At the r2SCAN+rVV10 level, bis(tert-butylimido)bis(dimethylamido)molybdenum adsorbed on a full inhibitor layer of butanethiol (bound by BuSH → C4H9* + S* + ½ H2; 2.7 per nm²) on bare W(110) slab (1.48 nm² surface unit cell) (remark: the inhibitors move aside, over an unknown barrier) shows a shortest H···H distance between the molecule and an inhibitor of 2.11 Å, a height of the precursor Mo atom above the topmost heavy atom of the undisturbed layer of 1.9 Å and a Bader charge of the adsorbate of -0.02 e.

At the r2SCAN+rVV10 level, tetrakis(tert-butoxo)hafnium adsorbed on a full inhibitor layer of bis(dimethylamino)dimethylsilane (bound by SiMe2(NMe2)2 → SiC6H17N2* + ½ H2; 1.9 per nm²) on bare Ru(0001) slab (1.57 nm² surface unit cell) shows a shortest H···H distance between the molecule and an inhibitor of 2.15 Å, a height of the precursor Hf atom above the topmost heavy atom of the undisturbed layer of 2.5 Å and a Bader charge of the adsorbate of -0.01 e.

At the r2SCAN+rVV10 level, tetrakis(dimethylamido)hafnium adsorbed on a full inhibitor layer of aniline (bound by aniline → C6H6N* + ½ H2; 4.5 per nm²), less one molecule per cell, on bare TiN(100) surface (1.78 nm² surface unit cell) shows a shortest H···H distance between the molecule and an inhibitor of 2.11 Å, a height of the precursor Hf atom above the topmost heavy atom of the undisturbed layer of 2.8 Å and a Bader charge of the adsorbate of 0.00 e.